DFT results

HSE06 ΔSCF gives an added F atom (bonded to 1 Si at 1.58 Å; 5.8 Å into the amorphous SiO2 from the interface) at an O dangling bond (backed by one Si) with F in place of the O (charge 0; 5.8 Å into the amorphous SiO2 from the interface) in a stack of SiO$_{2}$ on Si$_{0.75}$Ge$_{0.25}$(110) biaxially strained to the Si lattice constant (remark: atoms' shifts narrowly missed their lab check; one small model of the interface) a F 1s core-level energy below the Si$_{0.75}$Ge$_{0.25}$ valence band maximum, with one-point calibration to experiment of 686.57 eV.
r2SCAN ΔSCF on r2SCAN+rVV10 geometries gives an F atom (in CF; bonded to C) of reacted CF2 (split into CHFO (with OH from the slab, with no bond to the surface) and F (on Mg)) on hydroxylated MgO(111) surface with 13.1 bridging OH groups per nm² (adsorbate coverage of 1.09 per nm²) (remark: its lab check passed, but had no case like this; other products may be lower; less sure, as electrons probably drifted into a level that the hole pulls down) a BE(F 1s) relative to E$_{vac}$ of the surface prior to adsorption (single-line experimental calibration) of 690.98 eV.
r2SCAN ΔSCF on r2SCAN+rVV10 geometries predicts that an F atom (in F6Mo; bonded to Mo, and to Zn of the surface; one of 3 alike) of reacted MoF6 (turned into F6MoO (with O from the slab, on Zn)) on hydroxylated wurtzite ZnO(10-10) with 3.0 terminal OH, 3.0 bridging OH and 3.0 H$_{2}$O per nm² (adsorbate coverage of 0.75 per nm²) (remark: its lab check passed, but had no case like this; other products may be lower) has a BE(F 1s) relative to E$_{vac}$ of the surface prior to adsorption (single-line experimental calibration) of 688.99 eV.
r2SCAN ΔSCF on HSE06 geometries gives an added F atom (bonded to 1 Si at 1.67 Å; 0.6 Å into the amorphous SiO2 from the interface) at a regular Si-Si bond with added F (charge -1; 0.3 Å into the amorphous SiO2 from the interface) in a stack of SiO$_{2}$-covered Si(001) (remark: atoms' shifts narrowly missed their lab check; one small model of the interface; the passivant doesn't stay bonded at the defect) a Si-VBM-referenced F 1s binding energy E$_{b}$ with single-line calibration to experiment of 683.78 eV.
PBEsol ΔSCF on HSE06 geometries gives an added F atom (bonded to 1 Al at 1.73 Å; 0.3 Å into the amorphous Al2O3 from the interface) at an O vacancy with added H and F (charge +2; 1.5 Å into the amorphous Al2O3 from the interface) in a stack of bilayer of a-Al$_{2}$O$_{3}$ on top of a-In$_{3}$GaZn$_{2}$O$_{8}$ (remark: atoms' shifts narrowly missed their lab check; one small model of the interface; includes a wider rearrangement of the stack) a core-level F 1s binding energy (on a scale that puts the mean O 1s line of the amorphous Al2O3 at 531 eV, calibrated to one measured line of each element) of 685.36 eV.
r2SCAN ΔSCF on r2SCAN+rVV10 geometries gives an F atom (bonded to P of the surface; one of 2 alike) of reacted NF3 (split into N (on In and P), 2 × F (on P) and F (on In)) on bare InP(110) (coverage 0.68 per nm²) (remark: its lab check passed, but had no case like this; other products may be lower) a BE(F 1s) relative to E$_{vac}$ of the surface prior to adsorption (single-line experimental calibration) of 691.01 eV.
PBEsol ΔSCF on r2SCAN+rVV10 geometries gives an F atom (bonded to 3 Ta of the surface; one of 3 alike) of reacted ClF3 (split into Cl (on Ta) and 3 × F (on Ta)) on clean (110) surface of tantalum (adsorbate coverage of 0.81 per nm²) (remark: its lab check passed, but had no case like this; other products may be lower) a F 1s binding energy (referenced to the Fermi level, calibrated to one measured line) of 685.53 eV.
PBEsol ΔSCF on r2SCAN+rVV10 geometries predicts that a surface F atom (bonded to Sn of the adsorbate; 0.4 Å above the adsorbate-free surface's top heavy atom) beside reacted Sn(NMe2)4 (split into C6H18FN3Sn (with F from the slab, with no bond to the surface) and C2H6N (on Si)) on silicon (100) surface in the 2×1 reconstruction with one fluorine atom bonded to each dimer atom (adsorbate coverage of 0.85 per nm²) (remark: its lab check passed, but had no case like this; other products may be lower) has a BE(F 1s) relative to E$_{vac}$ of the surface prior to adsorption (single-line experimental calibration) of 689.92 eV.
HSE06 ΔSCF on HSE06+D3(BJ) geometries gives an added F atom (bonded to 3 W at 2.17 to 2.22 Å; 2.3 Å into the monolayer WSe2 from the interface) at a Se vacancy with added 2 F (charge 0; 1.3 Å into the monolayer WSe2 from the interface) in a stack of amorphous HfO$_{2}$ film on a monolayer of WSe$_{2}$ (remark: atoms' shifts narrowly missed their lab check; one small model of the interface) a F 1s BE with respect to the VBM of monolayer WSe$_{2}$ (calibrated to one measured peak) of 685.48 eV.
PBEsol ΔSCF on r2SCAN+rVV10 geometries gives an F atom (in F4W; bonded to W, and to Al of the surface; one of 3 alike) of the adsorbed product of the step WF5* → WF4* + F* (earlier: WF6 dissociates at its bond to F) on clean (111) surface of aluminum (adsorbate coverage of 0.91 per nm²) (remark: its lab check passed, but had no case like this; not fully relaxed in its magnetic state; may be in another magnetic state; the product may have lower forms) a F 1s binding energy (referenced to the Fermi level, calibrated to one measured line) of 685.63 eV.
PBEsol ΔSCF on r2SCAN+rVV10 geometries predicts that a surface F atom (bonded to Al, and to Zr of the adsorbate; 0.1 Å below the adsorbate-free surface's top heavy atom; one of 2 alike) beside intact adsorbed ZrCl4 on AlN(0001) surface with three F atoms per four surface Al atoms (adsorbate coverage of 1.00 per nm²) (remark: its lab check passed, but had no case like this; the slab has an unscreened polarization field; the slab's own field lowers the top's lines by roughly 0.55 eV against the substrate's; a bond of the surface opens) has a BE(F 1s) relative to E$_{vac}$ of the surface prior to adsorption (single-line experimental calibration) of 692.28 eV.
PBEsol ΔSCF on r2SCAN+rVV10 geometries gives an F atom (bonded to Hf of the surface) of reacted F2 (split into 2 × F (on Hf)) on hydroxylated m-HfO$_{2}$(-111) termination (per nm²: 2.3 terminal OH, 2.3 μ-OH, 2.3 H$_{2}$O) (adsorbate coverage of 0.76 per nm²) (remark: its lab check passed, but had no case like this; other products may be lower) a BE(F 1s) relative to E$_{vac}$ of the surface prior to adsorption (single-line experimental calibration) of 688.46 eV.
r2SCAN ΔSCF on HSE06 geometries predicts that an added F atom (bonded to 1 Zn at 2.02 Å and 1 Hf at 2.04 Å with an angle of 122°; 0.5 Å into the amorphous HfO2 from the interface) at an O vacancy with added 2 F (charge +2; 1.5 Å into the amorphous HfO2 from the interface) in a stack of bilayer of a-HfO$_{2}$ on top of a-InGa$_{3}$Zn$_{2}$O$_{8}$ (remark: atoms' shifts narrowly missed their lab check; one small model of the interface; includes a wider rearrangement of the stack) has a core-level F 1s binding energy (on a scale that puts the mean O 1s line of the amorphous HfO2 at 531 eV, calibrated to one measured line of each element) of 685.60 eV.
PBEsol ΔSCF on r2SCAN+rVV10 geometries gives an F atom (in F3S; bonded to S; F-S 1.59 Å) of reacted SF4 (split into F3S (on Ge) and F (on Si)) on Si$_{0.5}$Ge$_{0.5}$(100)(2×1) surface with one hydrogen atom bonded to each end of every dimer (adsorbate coverage of 0.82 per nm²) (remark: its lab check passed, but had no case like this; one random arrangement of the alloy; other products may be lower; less sure, as electrons probably drifted into a level that the hole pulls down) a BE(F 1s) relative to E$_{vac}$ of the surface prior to adsorption (single-line experimental calibration) of 690.97 eV.